Simulation summary

iron cobalt boride (FeCoB) [Fmmm, orthorhombic] / DFT (PBEsol) / smallest principal value of the phonon-limited resistivity tensor at 300 K 12.43 μΩ·cm / mean spin polarisation of the phonon-limited current 67 % / magnitude of the mean spin polarization P of the phonon-limited conductivity 67 % / maximum current spin polarization in any direction (electron–phonon scattering only) 74 %
C15b ZrNi5 / DFT (PBEsol) / smallest principal value of the phonon-limited resistivity tensor at 300 K 24.53 μΩ·cm / mean spin polarisation of the phonon-limited current 25 % / magnitude of the mean spin polarization P of the phonon-limited conductivity 25 % / maximum current spin polarization in any direction (electron–phonon scattering only) 25 %